Simulation summary

RPBE//r2SCAN+rVV10 gives the etch step (*O)2SiF2 + HCl(g) + NH3(g) → (*O)SiClF2 + *OH + NH3(g) (HCl breaking the Si-O back bond, with NH3 as the proton's relay; once the site has reacted with 1 HF) on OH-functionalized amorphous SiO₂ at 4.1 OH/nm² (cleavage of the 1.61 Å bond of the Si initially coordinated by F at 1.57 and 1.58 Å and O at 1.60 and 1.61 Å, cell area 1.45 nm²) (remark: not checked against measurements; one patch of a glass that a learned potential made; one site of one small amorphous model; the product is barely a minimum; the surface is metastable, as it has a lower form) a reaction energy from separated reactants to adsorbed products of -0.17 eV and an E_des of the gaseous product of 0.23 eV. HSE predicts that Re on Mg's site in MgZnO2 (Pmc21) (an ordered alloy) has a highest stable defect charge state of 4 e and a lowest stable charge state q of 0.00 e. r²SCAN predicts that interstitial Pt in hexagonal La2O3 (P-3m1) (remark: this charge state isn't settled) has a Bader charge of the Pt atom in charge state -2 of -0.96 e. RPBE on r2SCAN geometries predicts that substitutional W on the Rh site in orthorhombic rhodium silicide (Pnma, orthorhombic) (chemical potentials bounded by the elemental phases or spontaneous vacancy formation, competing compounds not considered) (remark: not checked against measurements) has a heat of solution of bulk tungsten at the Rh-rich limit of 2.35 eV and a heat of solution of bulk tungsten at the Si-rich limit of 0.77 eV.